{"formula": "melt-quenched amorphous hafnium aluminum oxide (Hf0.83Al0.17O1.915)", "xc": "r²SCAN", "remark": "a learned potential made the glass", "ε(0)": 17.4}
{"formula": "amorphous Al55Ba35B10 oxide", "xc": "r²SCAN", "remark": "a learned potential made the glass", "ε(0)": 9.44}
{"formula": "melt-quenched amorphous silicon potassium phosphorus boron oxide (Si0.5K0.28P0.16B0.06O1.63)", "xc": "r²SCAN", "remark": "a learned potential made the glass", "ε(0)": 5.14}
{"formula": "melt-quenched amorphous SiB5.4N3.6 (mass density 2.648 g cm⁻³)", "xc": "r²SCAN", "remark": "a learned potential made the glass", "ε(0)": 13.9}
{"formula": "amorphous Si50B40Al10 oxide", "xc": "r²SCAN", "remark": "a learned potential made the glass", "ε(0)": 3.73}
{"formula": "amorphous Si44B36Y20 oxynitride with 20% N", "xc": "r²SCAN", "remark": "a learned potential made the glass", "ε(0)": 6.99}
{"formula": "melt-quenched amorphous gallium indium tungsten oxide (Ga0.79In0.11W0.1O1.65)", "xc": "r²SCAN", "remark": "a learned potential made the glass", "ε(0)": 11.5}
{"formula": "amorphous Al70Si30 oxynitride with 50% N", "xc": "r²SCAN", "remark": "a learned potential made the glass", "ε(0)": 9.00}
{"formula": "melt-quenched amorphous hafnium titanium lanthanum silicon oxide (Hf0.42Ti0.35La0.18Si0.05O1.91)", "xc": "r²SCAN", "remark": "a learned potential made the glass", "ε(0)": 21.5}
{"formula": "melt-quenched amorphous silicon phosphorus oxide (Si0.82P0.18O2.09)", "xc": "r²SCAN", "remark": "a learned potential made the glass", "ε(0)": 4.06}
{"formula": "melt-quenched amorphous lanthanum boron silicon aluminum oxide (La0.3B0.27Si0.23Al0.2O1.615)", "xc": "r²SCAN", "remark": "a learned potential made the glass", "ε(0)": 11.5}
{"formula": "melt-quenched amorphous boron silicon yttrium oxide (B0.45Si0.3Y0.25O1.65)", "xc": "r²SCAN", "remark": "a learned potential made the glass", "ε(0)": 6.63}
{"formula": "amorphous Si62La17B16Y5 oxide", "xc": "r²SCAN", "remark": "a learned potential made the glass", "ε(0)": 7.75}
{"formula": "melt-quenched amorphous zinc germanium gallium oxide (Zn0.65Ge0.25Ga0.1O1.3)", "xc": "r²SCAN", "remark": "a learned potential made the glass", "ε(0)": 11.0}
{"formula": "amorphous Ta51Al36La13 oxide", "xc": "r²SCAN", "remark": "a learned potential made the glass", "ε(0)": 16.6}
{"formula": "amorphous As29Ge23Se39Te9", "xc": "r²SCAN", "remark": "a learned potential made the glass", "ε(0)": 13.2}
{"formula": "amorphous Si95Y5 oxynitride with 37% N", "xc": "r²SCAN", "remark": "a learned potential made the glass", "ε(0)": 6.39}
{"formula": "melt-quenched amorphous aluminum silicon magnesium oxide (Al0.45Si0.3Mg0.25O1.525)", "xc": "r²SCAN", "remark": "a learned potential made the glass", "ε(0)": 7.43}
{"formula": "melt-quenched amorphous silicon lithium boron oxide (Si0.58Li0.25B0.17O1.54)", "xc": "r²SCAN", "remark": "a learned potential made the glass", "ε(0)": 4.82}
{"formula": "melt-quenched amorphous B0.857C0.143:H (9 at.% H, mass density 2.095 g cm⁻³)", "xc": "r²SCAN", "remark": "a learned potential made the glass", "ε(0)": 13.5}
{"formula": "amorphous Si21Sb15Te64", "xc": "r²SCAN", "remark": "a learned potential made the glass", "ε(0)": 18.5}
{"formula": "melt-quenched amorphous S-Sb-Se-Ge (33 at.% Sb, 10 at.% Se and 7 at.% Ge, balance S)", "xc": "r²SCAN", "remark": "a learned potential made the glass", "ε(0)": 18.1}
{"formula": "melt-quenched amorphous Se-Si (37 at.% Si, balance Se)", "xc": "r²SCAN", "remark": "a learned potential made the glass", "ε(0)": 6.50}
{"formula": "melt-quenched amorphous Se-S-Si (23 at.% S and 15 at.% Si, balance Se)", "xc": "r²SCAN", "remark": "a learned potential made the glass", "ε(0)": 6.25}